Calculated properties

formula; space group; case; method; remark; result; experimental value
CoCu₂; Fm3̄m; -; DFT-PBEsol; -; volume per atom 13.2 Å^3/atom; -
Y4AgHg2In; R-3m; (11-20) surface, 10.3 Å film; DFT-r2SCAN; -; work function 3.62 eV; -
10H-lead iodide; -; 2D slab, 3-layer; PBE+D3(BJ); -; electron affinity χ 3.83 eV; -
GaAlN₂(112̄0) surface; P3m1; thickness t = 4.8 Å; DFT (LDA); doubtful: it includes the strain energy of another functional's geometry; surface energy γ 2.48 J/m2; -
wurtzite InN; P63mc; (10-10) surface, 6.1 Å film; MACE-MPA-0+D3(BJ) (machine-learned potential); -; surface energy γ 1.49 J/m2; -
LaCuSbO(1 0 0) surface; P4/nmm; thickness t = 8.2 Å; PW91; -; near-Fermi-level density of states (DOS, window half-width ≈ 0.2 eV) 0.369 states/eV per atom; -
SnSi5Ge5C; Pm; In substituting for Si (site 1 of 5), 1 in 10; DFT-r2SCAN; -; substitution energy E_sub -0.97 eV; -
Cd₃Hg₃Se₂Te₄; P3m1; -; DFT-PBE; -; calculated HOMO-LUMO gap 0.000 eV; -
NiCu2Al4; R3m; (11-20) surface, 5.5 Å film; DFT-PBE; -; work function 4.29 eV; -
Mo₄Te₃SSe₄; -; 2D slab; DFT-r2SCAN; doubtful; electron affinity χ 3.80 eV; -
HfTaTiRuO8; P-1; -; DFT-PBEsol; doubtful: the cell and its end members may not have kept one structure; mixing energy relative to HfTaTi₂O₈ and HfTaRu₂O₈ in the C2/m structure -14.59 meV atom⁻¹; -
alpha-titanium(0001) surface; P6₃/mmc; thickness t = 11.6 Å; DFT-PBE; -; work function 4.47 eV; work function = 4.45 eV (hcp, (0001) face)
germanium telluride; -; slab model of the (100) surface, roughly 12 angstroms thick; DFT (LDA); doubtful; calculated minimum direct band gap 0.440 eV; -
chalcopyrite zinc germanium phosphide; I4̄2d; neutral zinc-on-germanium antisite defect, vs. pure elements, 32 atoms/cell; PET-OMat-S (machine-learned potential); -; defect formation energy 0.88 eV; -
PdNiSi4; R-3m; (11-20) surface, 5.9 Å film; rev-vdW-DF2; -; near-Fermi-level density of states (DOS, window half-width ≈ 0.2 eV) 0.465 states/eV per atom; -
CsRbSnCl₆; F4̄3m; -; DFT-PBE; doubtful; hole effective mass m_h* harmonically averaged over directions 1.597 m_e; -